Computed values

Within DFT-r2SCAN, the 193Ir Mössbauer effect in GaIrO5Sr (C2/c, no. 15) is found to have a ΔE_Q(Ir) of 5.87 mm/s, a main component V_zz of the EFG tensor at Ir of 35.4 ×10²¹ V/m² and an electric field gradient asymmetry η at the iridium nucleus of 0.68.

Within r2SCAN + spin-orbit coupling, Al5Mn2Zr (I4/mmm, no. 139) is found to have a magnetocrystalline anisotropy constant of 0.20 MJ/m³, a magnetocrystalline anisotropy energy of 0.078 meV per magnetic atom, a μ₀H_K of 0.97 T, a hardness parameter κ of 0.96 and a BH_max limit of 56 kJ/m³.

A neutral V_Sn center in BNi2Rh4Sn2 (I4/mmm, no. 139) (Sn-rich limit) was studied in DFT-r2SCAN (remark: ends as Ni on Sn's site, 4.8 Å from a vacancy of Ni), where its change in total magnetization equals 3.2 Bohr magnetons.

CeSb (P4/mmm, no. 123) was studied in r2SCAN+rVV10, where its electronic density of states at the Fermi level N(E_F) equals 0.70 per eV per atom and its Sommerfeld parameter γ from the bare DOS at E_F equals 3.30 mJ/(mol K²). As measured, CeSb (NaCl type, Fm-3m) has a Sommerfeld coefficient of 20 mJ/(mol K²).

Within DFT-r2SCAN, the 193Ir Mössbauer effect in IrMg3Zn2 (P2/m, no. 10) is found to have a ΔE_Q(Ir) of -1.53 mm/s, a main component V_zz of the EFG tensor at Ir of -9.23 ×10²¹ V/m² and an electric field gradient asymmetry η at the iridium nucleus of 0.67.

Within r2SCAN + spin-orbit coupling, FeV10 (C2/m, no. 12) is found to have a magnetocrystalline anisotropy constant of 0.030 MJ/m³ and a magnetocrystalline anisotropy energy of 0.0054 meV per magnetic atom.

AuLa2PdZn4 (Amm2, no. 38) was studied in DFT-r2SCAN, where its size of the Au NMR quadrupolar coupling C_Q equals 443 MHz and its highest NQR transition frequency for Au equals 224 MHz.

The 193Ir Mössbauer effect in CoIrSn4 (P4/mmm, no. 123) was studied in DFT-r2SCAN, where its ΔE_Q(Ir) equals -0.16 mm/s.

Within r2SCAN+rVV10, Ca4PS2 (Cmcm) is found to have a magnetic moment of 0.00 μB/atom.

The 193Ir Mössbauer effect in IrZn8 (I4/mmm, no. 139) was studied in DFT-r2SCAN, where its ΔE_Q(Ir) equals 0.81 mm/s, its main component V_zz of the EFG tensor at Ir equals 5.24 ×10²¹ V/m² and its electric field gradient asymmetry η at the iridium nucleus equals 0.00.

Within HSE06 + spin-orbit coupling, the In0.5Al0.0625Ga0.4375P–In0.5Al0.4375Ga0.0625P heterointerface, strained to GaAs (110) is found to have a CBO (In0.5Al0.4375Ga0.0625P relative to In0.5Al0.0625Ga0.4375P) of 0.037 eV and a theoretical energy gap of In0.5Al0.4375Ga0.0625P of 2.238 eV.

Within DFT-HSE06, a Nd_Bi center in BaBiO6Sb (P-31c, no. 163) (remark: 4f levels left out) is found to have a charge-state transition level (−/2−) referenced to the VBM of 1.90 eV.